| compound | symmetry | case | method | remark | result |
|---|---|---|---|---|---|
| BiCuOSe | P4/nmm, #129 | Sn dopant on a Bi site (Sn(Bi)) | HSE06 | - | acceptor ionization energy (-/0) 0.00 eV; (-/0) charge transition level below the CBM 1.13 eV |
| CuScHfS4 | Imma | S vacancy, site 8i at 0.24 0.25 0.01 | HSE06 | further charges may be stable | (+/2+) charge transition level above the VBM 0.87 eV; (+/2+) charge transition level below the CBM 0.03 eV; (0/+) charge transition level above the VBM 0.90 eV; donor ionization energy (0/+) 0.00 eV |
| Sr2RhTaO6 | I4/m, #87 | O-site vacancy (V(O)), site multiplicity 8, Wyckoff letter h, frac. coords 0.22 0.29 0 | HSE06 | further charges may be stable | (+/2+) charge transition level above the VBM 0.56 eV; (+/2+) charge transition level below the CBM 2.46 eV; (0/+) charge transition level above the VBM 1.48 eV; donor ionization energy (0/+) 1.54 eV |
| monoclinic HfO2 | P2_1/c, #14 | Zr-Li pair (Zr(Hf)–Li(i)) | HSE06 | some electrons of Zr_Hf–Li_i(0) may be the host's own; some electrons of Zr_Hf–Li_i(-1) may be the host's own | acceptor ionization energy (-/0) 5.37 eV; (-/0) charge transition level below the CBM 0.32 eV |
| ordered Mg0.75Zn0.25O | Pm-3m, #221 | Cl dopant on an O site (Cl(O)), Wyckoff 3d, x = 0.5, y = 0, z = 0 | HSE06 | - | (0/+) charge transition level above the VBM 4.17 eV; donor ionization energy (0/+) 0.03 eV |
| BiAl2Se4 | P4/nnc, #126 | H at an interstitial site (H(i)) | DD-RSH-CAM | further charges may be stable | (-/+) charge transition level above the VBM 2.26 eV; (-/+) charge transition level below the CBM 1.04 eV |
| β-Sr2SiO4 | - | F dopant on an O site (F(O)), crystallographic site 4e, x/a = 0.29, y/b = 0.0, z/c = 0.57 | HSE06 | - | (-/+) charge transition level above the VBM 5.19 eV; (-/+) charge transition level below the CBM 1.14 eV |
| alpha-Al2O3 | - | Zn-vacancy pair (Zn(Al)–V(Al)) | HSE06 | Zn_Al–v_Al can rearrange into a lower defect | (2-/-) charge transition level above the VBM 1.82 eV; (2-/-) charge transition level below the CBM 6.28 eV; (3-/2-) charge transition level above the VBM 1.97 eV; (3-/2-) charge transition level below the CBM 6.13 eV |
| Y3ScO6 | Cmc2_1, #36 | O-site vacancy (V(O)), Wyckoff 8b, (x, y, z) = (0.16, 0.01, 0.27) | r2SCAN with HSE06 band edges | - | (+/2+) charge transition level above the VBM 3.46 eV; (+/2+) charge transition level below the CBM 1.93 eV; (0/+) charge transition level above the VBM 4.29 eV; donor ionization energy (0/+) 1.10 eV; acceptor ionization energy (-/0) 4.82 eV; (-/0) charge transition level below the CBM 0.57 eV |
| alpha-quartz SiO2 | P3221 | As on Si's site next to C on O's site | HSE06 | As_Si–C_O(-3) has rearranged away from the named sites; the host may rearrange around As_Si–C_O(-3); As_Si–C_O(-3) may not be converged; As_Si–C_O can rearrange into a lower defect | (3-/-) charge transition level above the VBM 6.95 eV; (3-/-) charge transition level below the CBM 0.83 eV |
| ordered Cd0.5Zn0.5S | P-4m2, #115 | Li dopant on a Zn site (Li(Zn)) | HSE06 | further charges may be stable | (-/+) charge transition level above the VBM 0.19 eV; (-/+) charge transition level below the CBM 2.36 eV |
| Cu2ZnSiSe2S2 | C2, #5 | Se-site vacancy (V(Se)) | DD-RSH-CAM | - | (0/2+) charge transition level above the VBM 0.63 eV; (0/2+) charge transition level below the CBM 1.99 eV; acceptor ionization energy (-/0) 1.64 eV; (-/0) charge transition level below the CBM 0.98 eV; (2-/-) charge transition level above the VBM 2.24 eV; (2-/-) charge transition level below the CBM 0.38 eV |
| MgO | Fm-3m | Al on Mg's site next to a vacancy of O | PBE0 | at or just beyond a band edge in HSE06 | (0/+) charge transition level above the VBM 7.03 eV; donor ionization energy (0/+) 0.25 eV |
| GeP2 | Pbam, #55 | O dopant on a P site (O(P)), site multiplicity 4, Wyckoff letter h, frac. coords 0.05 0.9 0.5 | HSE06 | further charges may be stable | (-/+) charge transition level above the VBM 0.98 eV; (-/+) charge transition level below the CBM 0.66 eV |
| monoclinic ZrO2 | P2_1/c, #14 | Ca-Cl pair (Ca(Zr)–Cl(O)) | HSE06 | the host may rearrange around Ca_Zr–Cl_O(+3); Ca_Zr–Cl_O(+3) may not be converged; the host may rearrange around Ca_Zr–Cl_O(+2); a lower state of Ca_Zr–Cl_O(+2) may be missing | (2+/3+) charge transition level above the VBM 0.52 eV; (2+/3+) charge transition level below the CBM 4.69 eV |
| MgCdZn2Te4 | I-42m, #121 | Mg-site vacancy (V(Mg)) | DD-RSH-CAM | further charges may be stable | (2+/3+) charge transition level above the VBM 0.17 eV; (2+/3+) charge transition level below the CBM 2.57 eV; (0/2+) charge transition level above the VBM 0.32 eV; (0/2+) charge transition level below the CBM 2.42 eV; acceptor ionization energy (-/0) 0.86 eV; (-/0) charge transition level below the CBM 1.87 eV |
| Zn4P6N12S | I-43m, #217 | antisite S on the Zn sublattice (S(Zn)) | DD-RSH-CAM | - | acceptor ionization energy (-/0) 3.10 eV; (-/0) charge transition level below the CBM 3.74 eV; (2-/-) charge transition level above the VBM 3.50 eV; (2-/-) charge transition level below the CBM 3.35 eV |
| AgScS2 | P-3m1, #164 | S-site vacancy (V(S)) | r2SCAN with HSE06 band edges | further charges may be stable | (0/2+) charge transition level above the VBM 0.89 eV; (0/2+) charge transition level below the CBM 1.04 eV |
| MgBeSn2P4 | I-4, #82 | Al dopant on a Mg site (Al(Mg)) | r2SCAN with HSE06 band edges | - | (0/+) charge transition level above the VBM 1.85 eV; donor ionization energy (0/+) 0.03 eV |
| ordered InAs0.5P0.5 | I-42d, #122 | C dopant on a P site (C(P)) | HSE06 | - | acceptor ionization energy (-/0) 0.03 eV; (-/0) charge transition level below the CBM 0.88 eV |
| 2H-MoSe2 | P6_3/mmc, #194 | Re dopant on a Mo site (Re(Mo)) | r2SCAN+rVV10 with HSE06 band edges | - | (0/+) charge transition level above the VBM 1.04 eV; donor ionization energy (0/+) 0.35 eV; acceptor ionization energy (-/0) 1.34 eV; (-/0) charge transition level below the CBM 0.05 eV |
| zircon-type ScPO4 | - | Sc-site vacancy (V(Sc)) | r2SCAN with HSE06 band edges | - | (3-/2-) charge transition level above the VBM 2.12 eV; (3-/2-) charge transition level below the CBM 4.57 eV |
| Cu2ScGaO4 | P-3m1, #164 | antisite Cu on the Sc sublattice (Cu(Sc)) | r2SCAN with HSE06 band edges | further charges may be stable | (2-/-) charge transition level above the VBM 2.40 eV; (2-/-) charge transition level below the CBM 0.12 eV |
| GaN | - | As-N pair (As(N)–N(i)) | r²SCAN | - | (0/+) charge transition level above the VBM 1.27 eV |
| CaAgScS3 | P2_1/m, #11 | S-site vacancy (V(S)), crystallographic site 2e, x/a = 0.69, y/b = 0.25, z/c = 0.96 | DD-RSH-CAM | further charges may be stable; From another starting structure this defect rearranged the whole cell, so a lower form exists, its energies are upper limits, and its levels may be wrong | (0/2+) charge transition level above the VBM 0.47 eV; (0/2+) charge transition level below the CBM 1.52 eV |
| BaPr2Sc2O7 | P4_2/mnm, #136 | Sc-site vacancy (V(Sc)) | r2SCAN with HSE06 band edges | 4f levels left out | (2+/3+) charge transition level above the VBM 0.09 eV; (2+/3+) charge transition level below the CBM 5.08 eV; (+/2+) charge transition level above the VBM 0.83 eV; (+/2+) charge transition level below the CBM 4.35 eV; (2-/+) charge transition level above the VBM 1.30 eV; (2-/+) charge transition level below the CBM 3.88 eV |
| BaGeSi3O9 | P-6c2, #188 | O-site vacancy (V(O)), 6k site at (0.41, 0.26, 0.25) | DD-RSH-CAM | further charges may be stable | (0/2+) charge transition level above the VBM 4.32 eV; (0/2+) charge transition level below the CBM 4.12 eV |
| Sr2Bi2O2S3 | C2/m, #12 | S-site vacancy (V(S)), 4i site at (0.37, 0, 0.29) | DD-RSH-CAM | further charges may be stable | (0/2+) charge transition level above the VBM 1.40 eV; (0/2+) charge transition level below the CBM 0.86 eV; (2-/0) charge transition level above the VBM 1.88 eV; (2-/0) charge transition level below the CBM 0.38 eV |
| ordered Cd0.875Zn0.125Te | F-43m, #216 | Te-site vacancy (V(Te)), crystallographic site 16e, x/a = 0.38, y/b = 0.38, z/c = 0.38 | r2SCAN+rVV10 with HSE06 band edges | further charges may be stable | (0/2+) charge transition level above the VBM 0.73 eV; (0/2+) charge transition level below the CBM 0.87 eV |
| ordered ZnSe0.75S0.25 | P-43m, #215 | F dopant on a S site (F(S)) | r2SCAN with HSE06 band edges | - | (-/+) charge transition level above the VBM 2.10 eV; (-/+) charge transition level below the CBM 0.49 eV |
| BeSiAsP | I212121 | C on As's site | HSE06 | - | acceptor ionization energy (-/0) 0.07 eV; (-/0) charge transition level below the CBM 1.46 eV |
| La4Bi2O9 | P1, #1 | Pb dopant on a Bi site (Pb(Bi)), on the 1a site, fractional coordinates 0.62, 0.08, 0.32 | r2SCAN with HSE06 band edges | further charges may be stable | acceptor ionization energy (-/0) 0.98 eV; (-/0) charge transition level below the CBM 2.62 eV |